rev-vdW-DF2 gives Cu(dmap)2 adsorbed on Al-terminated θ-CuAl2(001) precovered with 1.1 dmap per nm² (1.83 nm² cell, dmap: 1-dimethylamino-2-propoxide) (remark: the surface itself rearranges) a length of the longest C-N bond within the adsorbed species of 1.49 angstrom and an intramolecular Cu–N bond length of the adsorbed species of 2.12 angstrom.

r²SCAN gives an In atom (with a share of the trapped electrons; neighbours O at 2.10, 2.10, 2.12 and 2.13 Å; nearest metal In at 2.93 Å; 2.44 Å from the defect) at an O vacancy (charge 0; the missing O was bonded to 2 In and 1 Ga; nearest metals In at 2.0 Å, In at 2.4 Å, Ga at 2.6 Å, Zn at 3.1 Å and In at 3.8 Å) in amorphous 1:1:2 indium-gallium-zinc oxide (remark: such values missed their lab check, which had only other elements; a learned potential made the glass) a C_Q (e²qQ/h) of ¹¹⁵In of 92 MHz and an electric-field-gradient (EFG) asymmetry η of 0.28.

HSE06 on r2SCAN geometries gives a Zn atom (bonded to 4 O; 2.90 Å from the defect) at interstitial H (charge -1; as H on metal; nearest metals Zn at 1.6 Å, Zn at 1.9 Å, Zn at 2.4 Å, Zn at 2.4 Å and Zn at 2.9 Å) in amorphous In-Zn oxide (In:Zn = 1:5) (remark: such values missed their lab check; a learned potential made the glass; usually not the lowest form at this charge) a nuclear quadrupole coupling constant C_Q of ⁶⁷Zn of -18.0 MHz.

ωB97M-V//ωB97X-D3(BJ) predicts that the gas-phase dissociation Rh(CO)(PMe3)⁺ → Rh(PMe3)⁺ + CO (remark: not checked against measurements) has a dissociation energy D_0 of 1.56 eV.

PBEsol gives wurtzite AlN with Ca on 12.5% of the cation sites and Zr on 12.5% of the cation sites (stress-free, one quasi-random Al36Ca6Zr6N48 cell, uniform polarization reversal through the layered hexagonal structure) (remark: not checked against measurements) an activation barrier for ferroelectric switching of 130.5 meV per formula unit, an energy offset of the reversed-polarization state from the starting state, without dopant migration of -9.1 meV per formula unit and a spontaneous polarisation along c, taken as half the switched charge of 113.9 μC/cm2.

HSE06 predicts that a nearest-neighbor V(Ga)–H(i) pair in gallium nitride (charge +1, spin 3/2, about Cs symmetry, nucleus: Ga with 4 N at 1.93 to 1.95 Å, 1.94 Å from the atom with the most spin, mean of 2 alike) (remark: a state with opposed spins is lower; the ground state is unsure) has a ⁶⁹Ga quadrupole coupling constant of 12.8 MHz, an EFG asymmetry (V_xx − V_yy)/V_zz of 0.10, an integrated spin magnetization in the atom's Voronoi volume of -0.005 electrons, a N_s↑ − N_s↓ in the atom's PAW sphere of -0.006 electrons, a PAW-sphere p spin population of the atom of -0.011 electrons and a d-projected spin magnetization within the atom's PAW sphere of 0.009 electrons.

HSE06 on r2SCAN geometries predicts that a Zn atom (with a share of the trapped electrons; neighbours O at 2.00, 2.07 and 2.14 Å; nearest metal Ga at 2.55 Å; 1.75 Å from the defect) at an O vacancy (charge 0; the missing O was bonded to 1 Ga and 2 Zn; nearest metals Ga at 1.6 Å, Zn at 1.7 Å, Zn at 2.1 Å, Zn at 2.9 Å and Ga at 3.0 Å) in amorphous InGaZnO4 of low density (5.24 g/cm³) (remark: such values missed their lab check; a learned potential made the glass; includes a lasting rearrangement of the glass) has a nuclear quadrupole coupling constant C_Q of ⁶⁷Zn of 21.0 MHz and an electric-field-gradient (EFG) asymmetry η of 0.76.

r2SCAN+rVV10//rev-vdW-DF2 gives the bond-breaking step that turns adsorbed Rh(CH2CHCH2) into adsorbed Rh(CH2CHCH) plus hydrogen adatom on Al/Rh-terminated RhAl(110) (remark: the same calculation in rev-vdW-DF2 missed its lab check) an activation barrier relative to the adsorbed reactant of 0.67 eV.

r2SCAN + Boltzmann transport with a constant mean free path predicts that B1 Ni6 Si2 (P-62m, no. 189) (r2SCAN-relaxed structure) (remark: this method missed its lab check; so anisotropic that a polycrystal's value can lie far from the mean) has a 295 K Hall concentration (unsigned, from the mean Hall coefficient) of 8.62 ×10²² cm⁻³ and a Hall mobility per nanometre of carrier mean free path (T = 295 K) of 0.633 cm²/Vs.

ωB97M-V with measured sublimation enthalpies gives the reaction Rh(C2H4)2(acac)(g) → Rh(s) + CH2CO(g) + 2 C2H4(g) + C2H2(g) + CO(g) + 3/2 H2(g) (acac: acetylacetonate) (remark: this method missed its lab check) an enthalpy change of the reaction at 298 K of 4.22 eV.

optB88-vdW//rev-vdW-DF2 predicts that the surface step Mo(CH2CHCH2)* + O* → Mo* + CH2CH(CH2)O* on the Mo(111) surface (remark: this method puts whole depositions too far uphill) has a reaction energy with each species adsorbed separately of 1.48 eV.

HSE06 predicts that oxygen interstitial defect in amorphous In-Ga-Zn oxide of metal composition In:Ga:Zn = 2:1:3 (mean over sites, Fermi level at the conduction band minimum, against ½O2) (remark: a learned potential made the glass; not checked against measurements, and a related check on crystals missed) has an E_form, charge state 0 of 0.78 eV and an E_form, charge state -2 of -0.67 eV.

PBEsol ΔSCF on r2SCAN+rVV10 geometries predicts that a surface Hf atom (bonded to 6 O, and to Cl of the adsorbate; 3.1 Å below the adsorbate-free surface's top heavy atom) beside intact adsorbed HfCl4 on a-HfO2 (6.7 OH/nm²) (surface coverage 0.84 nm⁻²) (remark: its lab check passed, but had no case like this; one small patch, and a learned potential made the glass; its calibration, in a metal, may not carry over; less sure for a transition metal in a compound) has a Hf 4f7/2 core-level binding energy (CLBE, from the surface's pre-adsorption vacuum level, aligned to one measured peak) of 20.69 eV.

rev-vdW-DF2 predicts that CH2NCH2 adsorbate on PtSi(011) with Si termination, indexed with axes b < a < c (remark: this method missed its lab check) has an E_form (ref. CH4(g), NH3(g), H2(g)) of 2.15 eV.

rev-vdW-DF2//r2SCAN+rVV10 predicts that an inhibitor layer of butylphosphonic acid (bound by BuPO3H2 → PC4H10O3* + ½ H2) on bare Pt(111) (1.67 nm² cell) (remark: r2SCAN+rVV10 missed its lab check on layers' densities and losses; the full layer is bonded otherwise than a lone molecule) has a ΔE per molecule added, θ = 4.2 → 4.8 nm⁻² of -1.01 eV and a ΔE per molecule added, θ = 4.8 → 5.4 nm⁻² of 1.01 eV.

r²SCAN predicts that a Ga atom (neighbours O at 1.86, 1.86, 1.89 and 1.90 Å; nearest metal Ga at 2.90 Å; 2.35 Å from the defect) at interstitial H (charge 0; as a hydroxyl; nearest metals Ga at 2.4 Å, Ga at 2.6 Å, Ga at 2.6 Å, Ga at 3.2 Å and Ga at 3.2 Å) in amorphous Ga2O3 (remark: not checked against measurements; a learned potential made the glass; this method's Ga and In couplings were 30 to 70% too small in two measured radicals; the isotropic part lacks core polarization; this form is never the stable one in HSE06) has a Fermi contact term of the ⁶⁹Ga nucleus of 78.0 MHz, a ⁶⁹Ga principal hyperfine coupling (smallest in magnitude) of 75.9 MHz, a ⁶⁹Ga hyperfine coupling A_yy (intermediate-magnitude principal value) of 76.7 MHz and a principal ⁶⁹Ga HFCC (largest in magnitude) of 81.5 MHz.

LDA gives t-Hf0.5Zr0.5O2:Ca (P42/nmc) with 3.12% Ca on the cation sublattice and 1.56% charge-compensating V_O on the O sublattice (epitaxial constraint: polar phase (001), biaxial strain 0%, orientation of lowest energy for this phase, 1 SQS, Zr16Hf15CaO63) (remark: not checked against measurements) a min(a_pc, b_pc, c_pc) of 5.001 angstrom, an intermediate pseudocubic lattice parameter of 5.018 angstrom and a longest pseudocubic lattice constant of 5.199 angstrom.

PBEsol predicts that the perovskite modification of CaTiO3 ((001) film at -3% biaxial strain, space group Pm, pseudocubic axes a ≤ b, single domain at 0 K and fixed strain) (remark: the same calculation in r2SCAN+rVV10 missed its lab check; the cell is polar, so this may be a frozen ferroelectric's response; r2SCAN+rVV10 overestimates undoped CaTiO3's permittivity) has a directionally averaged static relative permittivity ε_r of 50.3, a static relative permittivity along the film normal of 37.8, a static relative permittivity along the a axis of 55.9, a static dielectric constant along b of 57.3 and a static dielectric constant along c of 37.8.

transition-state theory on r2SCAN+rVV10 predicts that the reaction SiH3(NiPr2) → C6H16NSi* + H* (by C-H scission; SiH3(NiPr2) = (diisopropylamino)silane) at a full inhibitor layer of aniline (bound by aniline → C6H6N* + ½ H2; 5.4 per nm²), less one molecule per cell, on clean (111) facet of Cu (10 Pa gas pressure, 1.48 nm² cell) (remark: not checked against measurements; assumes that the H is carried off; with estimated vibrations) has a log10 of the site-normalized net reaction rate in s⁻¹ at 150 °C, with competing channels neglected of -26.1, a log10 of the site-normalized net reaction rate in s⁻¹ at 250 °C, with competing channels neglected of -21.3 and a log10 of the site-normalized net reaction rate in s⁻¹ at 350 °C, with competing channels neglected of -18.1.

PBEsol ΔSCF on r2SCAN+rVV10 geometries predicts that an I atom (bonded to Ti; accepting 2 H bonds from O; one of 4 alike) of intact adsorbed TiI4 on hydroxylated α-Al2O3(0001), with 15.3 bridging OH per nm² (coverage 0.73 per nm²) (remark: its lab check passed, but had no case like this) has an I 3d5/2 core-level binding energy (CLBE, from the surface's pre-adsorption vacuum level, aligned to one measured peak) of 622.93 eV.

PBE0-D3(BJ)//ωB97X-D3(BJ) predicts that the unimolecular decomposition of MoF4(NH2)(g) to MoF3(NH2)(g) and F(g) (remark: not checked against measurements) has a 0 K bond dissociation energy of 4.52 eV.

r2SCAN+rVV10 predicts that O-deficient, Er-doped monoclinic HfO2 (P21/c), 6.25% of cation sites holding Er and 1.56% of O sites empty for charge neutrality (epitaxial constraint: polar phase (111), biaxial strain -2%, orientation of lowest energy for this phase, 1 SQS, Hf30Er2O63) (remark: the monoclinic phase is strongly distorted) has an effective coordination number (ECN) of Er of 6.6, a mean Er bond length of 2.266 angstrom, an effective coordination number (ECN) of Hf of 6.3, a mean Hf bond length of 2.111 angstrom, an effective coordination number (ECN) of O of 3.3 and a mean O bond length of 2.121 angstrom.

HSE06 gives oxygen vacancy with 2 incorporated hydrogen atoms near the interface of amorphous Al2O3 on amorphous InGaZn4O7 (z = 0.1 Å into amorphous Al2O3, with z = 0 at interface 1) (remark: one site in one model; the passivant doesn't stay bonded at the defect) an integrated spin density in charge state +4 of 0.00 μB.

r2SCAN+rVV10 predicts that Zn and Zr co-doped wurtzite AlN (8.33% and 8.33% of cation sites, respectively) ((0001) monodomain film, in-plane biaxial strain +1%, a single quasi-random Al40Zn4Zr4N48 configuration) (remark: not checked against measurements) has an elastic constant C11 of 344 GPa, an elastic constant C12 of 132 GPa, an elastic constant C13 of 114 GPa, an elastic constant C33 of 296 GPa and an elastic constant C44 of 109 GPa.